Simulation summary

formula	case	functional	remark	result
cubic diamond (C)	Ti_i, electrically neutral, 1x10^20 defects/cc	HSE06 (partly with r2SCAN force constants) + T-matrix and Boltzmann transport	the same calculation in r2SCAN missed its lab check; from a small supercell, whose images affect the defect strongly	avg. phonon-defect scattering rate (ΔIFC only, f = 4 THz) 0.43 ns⁻¹; avg. phonon-defect scattering rate (ΔIFC only, f = 6 THz) 2.3 ns⁻¹; avg. phonon-defect scattering rate (ΔIFC only, f = 8 THz) 8.2 ns⁻¹; avg. phonon-defect scattering rate (ΔIFC only, f = 12 THz) 62 ns⁻¹; avg. phonon-defect scattering rate (ΔIFC only, f = 16 THz) 240 ns⁻¹; avg. phonon-defect scattering rate (ΔIFC only, f = 24 THz) 230 ns⁻¹
Pca2_1 HfO2 (001) slab in vacuum (6 cation layers)	polar along c, 1×2 in-plane supercell, 2 ion pairs adsorbed (OH⁻ on the positive side, H⁺ on the negative side), 2 substitutional scandium on hafnium sites and 1 oxygen vacancy per 52 Å² supercell, dopants in the cation plane nearest the positive polar surface	r2SCAN+rVV10	not checked against measurements; sensitive to the arrangement of H; the k-mesh can miss a band edge	IE (positive polar face) 6.65 eV; IE of the P⁻ face 5.64 eV; P+ surface electron affinity 2.66 eV; P− surface electron affinity 1.65 eV; computed energy gap (counting any surface states) 3.99 eV
(Y, F)-codoped Pbcn HfO2 with 12.5% of the cations replaced by Y and 6.25% of the anions by F	zero stress, one Hf28Y4O60F4 special quasirandom structure (SQS)	r2SCAN+rVV10	not checked against measurements	relative energy (polar Pca2_1 phase = 0) 68.7 meV per formula unit
additional Pb atom in porous low-k organosilicate (SiCOH) containing two CH3 groups for every three Si	charge +1 e, most stable site in each amorphous cell, cell-averaged	r²SCAN	the glass is a bond-switching model	electrons lost by Pb according to Bader charge analysis 0.84 e; total magnetic moment 1 μB
Zr(NEtMe)4 adsorbed on bare Mo(110)	associative (non-dissociative) adsorption at 0.65 nm⁻²	r2SCAN+rVV10	-	shortest bond from adsorbate N to surface Mo 2.29 Å; largest Δd(Zr-N) on adsorption 0.161 Å; largest Δd(C-N) on adsorption 0.025 Å; largest Δd(C-H) on adsorption 0.025 Å
Ga-Zn-O in the amorphous phase (Ga:Zn at. ratio 1:5)	Zn atom (bonded to 4 O; 3.24 Å from the defect) at interstitial H (charge -1; as H on metal; nearest metals Zn at 1.6 Å, Zn at 1.7 Å, Zn at 2.2 Å, Zn at 2.8 Å and Zn at 3.2 Å)	r²SCAN	not checked against measurements; a learned potential made the glass; usually not the lowest form at this charge; includes a lasting rearrangement of the glass; without the cell's charged background, about 0.2 eV higher per unit of positive charge; with the core hole its sign may differ	Zn 1s BE shift (initial state only) vs. mean Zn BE of the defect-free film -0.30 eV; Zn 1s binding energy shift in the initial-state approximation, relative to the same atom without the defect -0.08 eV
gas-phase reaction Mg(vinyl)2 → MgH(vinyl) + C2H2	-	ωB97M(2)//PBE0-D3(BJ)	not checked against measurements	ΔrH(298 K) 156.6 kJ/mol
a free-standing (011) film of 8 cation layers cut from polar orthorhombic (Pca21) ZrO2	polar axis c, with 2 H2O taken up on each face per 38 Å² cell	PBEsol on r2SCAN+rVV10 geometries	not checked against measurements	ΔE_bulk of the parent phase relative to the m-phase (P21/c) 52.3 meV per cation
(Mg, V)-codoped AlN in the rocksalt structure (16.7% and 8.33% of cation sites, respectively)	zero stress, one Al36Mg8V4N48 special quasirandom structure (SQS)	GGA-PBEsol	not checked against measurements	cell length a 4.101 Å
the gas-phase reaction GaH2Me → GaH2 + Me	-	PBE0-D3(BJ)	not checked against measurements	BDE_298 308.5 kJ/mol; reaction entropy change at 298 K, 1 bar 149 J/(mol K)
bond-breaking step that turns adsorbed CH3CCH2 into adsorbed CH3CCH plus hydrogen adatom on Ni/Si-terminated NiSi(111)	-	r2SCAN+rVV10//rev-vdW-DF2	not checked against measurements	reaction energy with each species adsorbed separately 0.06 eV
the gas-phase dissociation AlH(iBu) → AlH + iBu	-	B2GP-PLYP-D3(BJ)//ωB97X-D3(BJ)	not checked against measurements	bond dissociation energy (BDE) at 0 K 1.80 eV